- MgZnSe2 (P-4m2), W on Zn's site, an ordered alloy: HSE highest stable charge q 2 e, minimum stable charge state -1 e
- ordered In0.25Al0.75P (P-43m, no. 215), substitutional bismuth on the phosphorus site (Bi_{P}), ordered alloy: r2SCAN with HSE06 band edges highest stable charge q 1 e, minimum stable charge state 0.00 e
- BiSbTe3 (P2/m, no. 10), substitutional beryllium on the antimony site (Be_{Sb}), ordered alloy: r2SCAN+rVV10 with HSE06 band edges (remark: this method missed its lab check) highest stable charge q 0.00 e, minimum stable charge state -1 e
- ordered AlSb0.5As0.5 (P-4m2, no. 115), tungsten interstitial defect (W_{i}), ordered alloy: r2SCAN+rVV10 with HSE06 band edges (remark: a lower state may be missing; a further charge may be stable; a charge may not be stable) highest stable charge q 2 e
- zircon-type hafnium orthosilicate, substitutional strontium on the hafnium site (Sr_{Hf}): DD-RSH-CAM (remark: a further charge may be stable) highest stable charge q 0.00 e, minimum stable charge state -2 e
- Si substituting for Sn in free-standing monolayer SnO: dielectric-dependent range-separated hybrid r2SCAN highest accessible stable charge state q 2 e, lowest stable charge state -1 e
- γ-InSe (R3m), interstitial Fe: DD-RSH-CAM (remark: a lower state may be missing; this method missed its lab check) highest stable charge q 2 e, minimum stable charge state 0.00 e
- galena (lead(II) sulfide) (Fm-3m, no. 225), chromium interstitial defect (Cr_{i}): HSE (remark: a lower state may be missing; a further charge may be stable; this method missed its lab check) highest stable charge q 2 e, minimum stable charge state 0.00 e
- ordered Ga0.125Al0.875N (Cm, no. 8), substitutional potassium on the aluminum site (K_{Al}), ordered compound, not a random alloy, Wyckoff site 2a, 4 × N at d_avg = 1.90 Å: HSE (remark: a further charge may be stable) highest stable charge q 2 e
- Ga7AlAs8 (F-43m), interstitial Ru, an ordered alloy: r2SCAN with HSE06 band edges (remark: a lower state may be missing; a charge may not be stable) highest stable charge q 2 e
- ordered Ga0.5Al0.5Sb (P-4m2, no. 115), substitutional tellurium on the antimony site (Te_{Sb}), ordered alloy: r2SCAN+rVV10 with HSE06 band edges (remark: this method missed its lab check) highest stable charge q 1 e, minimum stable charge state 0.00 e
- LiNbO3-type lithium tantalate, substitutional tin on the tantalum site (Sn_{Ta}): HSE (remark: the carriers may be the host's own; a charge may not be stable; not checked against measurements) highest stable charge q 3 e